Calculated properties

| compound | space group | case | theory | remark | result |
|---|---|---|---|---|---|
| TaNb2Mo2 | I4/mmm, #139 | - | DFT (r2SCAN) | - | G-modulus 63 GPa; elastic modulus (E) 172 GPa |
| Mn3FeSi4 | R3 | dilute Zr solute | DFT (r2SCAN) | - | E_sol(Zr) 0.94 eV; E_sol(Zr) at the solubility limit 2.76 eV; lattice volume change per dissolved zirconium atom 12.8 Å^3 |
| CdZn4Se5 | I-4, #82 | - | DFT (r2SCAN) | - | ΔE_f -0.83 eV per atom |
| Ac3InSe6 | Cmc21, #36 | - | r2SCAN+rVV10 | - | ΔE_f -1.95 eV per atom |
| Ag2HgGeTe2S2(100) surface | C2, #5 | - | the study of adsorption in HSE06 (starting from r2SCAN+rVV10's structures) | - | CO adsorption energy (HSE06) -0.10 eV |
| GaO | P63/mmc, #194 | treated as non-magnetic | hybrid DFT (HSE06) | - | theoretical minimum direct band gap 2.78 eV; density ρ 5.17 g/cm³ |
| GdMg2Co(001) surface | Cmcm, #63 | - | DFT (r2SCAN) | - | surface energy per unit area 0.93 J m⁻² |
| PbCd12Zn3Se16 | I-43m, #217 | - | hybrid DFT (HSE06) | - | theoretical SOC-corrected band gap 1.42 eV |
| AgCd2AlS4 | I-42m, #121 | - | hybrid DFT (HSE06) | - | theoretical minimum direct band gap 2.49 eV; theoretical SOC-corrected band gap 2.46 eV; density ρ 4.32 g/cm³; formation energy ΔE_cp relative to the most competing phases 0 meV atom⁻¹ |
| Zr36N | P-3m1, #164 | treated as non-magnetic | DFT (r2SCAN) | - | volume per atom 23.0 Å3/atom |
| Zr4PbC2 | Cmcm | - | r2SCAN+rVV10 | - | G-modulus 90 GPa; elastic modulus (E) 226 GPa |
| YSbSe3 | P21/m, #11 | - | a fit to the RPA's screening (on r2SCAN's bands) | - | screening parameter 1.20 Å⁻¹ |
| Cu4Zn3Ga2(10-14) surface | R-3m, #166 | - | DFT (r2SCAN) | - | E_vac − E_F 4.47 eV |
| Pb3SnTe4 | P4/mmm, #123 | - | r2SCAN+rVV10 | - | bulk modulus B_0 45 GPa |
| ZnTiN2 | Pna21, #33 | - | DFT (r2SCAN) | - | minimum anti-site pair energy 0.76 eV |
| VBe4 | I4/mmm | (116) surface | DFT (r2SCAN) | - | surface energy per unit area 2.60 J m⁻² |
| hexagonal BN | - | - | the RPA on parting layers (on PBEsol's orbitals, with r2SCAN+D4's spacing and relaxation) | - | RPA interlayer binding energy 15.7 meV/Å^2 |
| Sc2BiSe | P63/mmc, #194 | - | r2SCAN+rVV10 | - | density ρ 6.74 g/cm³; cohesive energy 4.76 eV per atom; Fermi-level density of states 0.626 per eV per atom |
| ilmenite-type ZnSnO3 | R-3, #148 | - | DFT (r2SCAN) | - | r2SCAN high-frequency relative permittivity 4.35 |
| CsMoN2(110) surface | Pbcm, #57 | - | DFT (r2SCAN) | perhaps lowered by a distortion | surface energy per unit area 0.56 J m⁻² |
| SrAg9Ga2(100) surface | I41/amd, #141 | - | DFT (r2SCAN) | - | surface energy per unit area 0.89 J m⁻² |
| V4AlC3 MAX phase | P63/mmc | - | DFT (r2SCAN) | - | volume per atom 10.4 Å3/atom |
| HoY3O6 | Ia-3, #206 | - | hybrid DFT (HSE06) | 4f levels left out | theoretical minimum direct band gap 5.62 eV; theoretical SOC-corrected band gap 5.59 eV |
| MoPd3 | R-3m, #166 | - | DFT (r2SCAN) | - | volume per atom 15.0 Å3/atom |